Within r2SCAN molecular dynamics, the recoil ejection of HfF2 from the surface of fluorinated monoclinic HfO2(-111), with 18.3 F per nm², then modified (O replaced by 2 F: 2.3 per nm²) (10.04 eV recoil of HfF₂ as a whole along the outward surface normal, 5 Hf-F bonds to the surface, Hf 1.52 Å below the highest atom, 1.31 nm² cell, 0 K, single trajectory, departing fragment = kicked atoms plus any ligands still attached, minus any atoms that broke away) (remark: may be off, as the trajectory didn't conserve energy well) is found to have a surface-normal kinetic energy of the escaping fragment at 20.04 fs of 8.55 eV, a surface-normal kinetic energy of the escaping fragment at 38.04 fs of 6.44 eV, a surface-normal kinetic energy of the escaping fragment at 59.04 fs of 4.24 eV, a surface-normal kinetic energy of the escaping fragment at 89.04 fs of 2.17 eV, a surface-normal kinetic energy of the escaping fragment at 130.93 fs of 1.91 eV and a surface-normal kinetic energy of the escaping fragment at 177.77 fs of 1.34 eV.